Calculations on a freestanding 2.95-nm-thick (110)-oriented thin film of WSi2 (tungsten silicide) (I4/mmm) (conduction along [1-10] at 300 K, 13 atomic planes thick) with PBEsol on rescaled r2SCAN geometries (remark: not checked against measurements) yield a ballistic conductance per unit width at E − EF = -0.2 eV of 11.0 G₀/nm, a ballistic conductance per unit width at E − EF = -0.1 eV of 10.1 G₀/nm, a ballistic conductance per unit width at E − EF = +0.1 eV of 11.3 G₀/nm and a ballistic conductance per unit width at E − EF = +0.2 eV of 11.6 G₀/nm.
With PBEsol on HSE06 geometries, we obtain for Te on Si's site next to Zn on Si's site in diamond cubic Si (Fd-3m) (charge +1, spin 1/2, about Cs symmetry, nucleus: Si with 1 Zn at 2.32 Å and 3 Si at 2.34 Å, 4.04 Å from the atom with the most spin) (remark: probably depends on the cell's size) a site spin magnetisation (Voronoi-cell integration) of 0.009 electrons.
With r2SCAN on HSE06 geometries, we obtain for the Y_Zr–F_O center in HfZrO4 (hafnium zirconium oxide) (Pc) (polar orthorhombic phase, Hf and Zr in alternate (001) planes, charge +1, spin 1/2, on the O site with 1 Hf and 2 Zr at a mean 2.11 Å, about C1 symmetry, nucleus: O with 2 Hf at 2.05 to 2.29 Å and 1 Zr at 2.17 Å, 2.39 Å from the atom with the most spin) (remark: a lower, rearranged state exists) a ¹⁷O quadrupolar coupling constant CQ of -4.24 MHz and a site spin magnetisation (Voronoi-cell integration) of 0.273 electrons.
Calculations on gaseous Sr(O2CH)2 (name: bis(formato)strontium) with G0W0@ωB97X-D3(BJ)//ωB97X-D3(BJ) yield an ionisation energy of occupied level 1, counted from the highest, degenerate levels grouped of 11.2 eV.
With r2SCAN-D4/SMD//B3LYP-D4 with 12 explicit outer waters, we obtain for the aqueous ionization of [La(SO4)(H2O)8]⁺ to [La(SO4)(OH)(H2O)6] and H⁺ accompanied by H2O loss (ligand, in any protonation state: sulfate) (remark: the same calculation in ωB97M-V/SMD missed its lab check; the method's mean absolute error on like measurements is 2.6 log units) a −log Ka at 25 °C of 6.1.
With r2SCAN molecular dynamics, we obtain for the recoil ejection of O from the surface of initially clean TiN(100) in which N is replaced by 2 O, 11.2 per square nanometre (single recoil event of 11.31 eV, O knocked outward at 0° to the surface normal, starting 0.08 Å below the highest atom, 2 O-Ti bonds to the substrate, 0.71 nm² supercell at 0 K) a backward pull on the O atom 56.5 fs into the trajectory of 0.65 eV/Å and a backward pull on the O atom 72.25 fs into the trajectory of 0.33 eV/Å.
With RPBE//rev-vdW-DF2, we obtain for adsorbed O3 on Me-amd-precovered (2.5 nm⁻²) Ir(111) (1.61 nm² cell, Me-amd: N,N'-dimethylacetamidinate) (remark: the same calculation in rev-vdW-DF2 missed its lab check on clean surfaces; includes a transfer of charge that depends on the cell, and is probably overstated; an adsorbed state may be short-lived; only a state on top of the layer, and a chemisorbed one may have been missed; it may split as it lands) an adsorption energy E_ads (negative = bound) of -0.83 eV.
With r2SCAN molecular dynamics, we obtain for the recoil ejection of H from the surface of H-covered Ge(110) with one H adsorbed on each first-layer Ge atom (T = 0 K, cell area A = 1.36 nm², E_recoil = 3.397 eV, outward and ⊥ surface, outermost H bound to 1 surface Ge, single trajectory) a peak restoring force on H of 2.49 eV/Å, a H height change z − z0 at the peak restoring force of 0.62 angstrom, a trajectory angle to the surface normal upon detachment of the hydrogen of 37 deg, an in-plane kinetic energy of H on leaving the surface of 0.12 eV, an Ek(slab) when the H gets clear of the surface of 0.02 eV and a max. displacement in the slab as the H gets clear of 0.03 angstrom.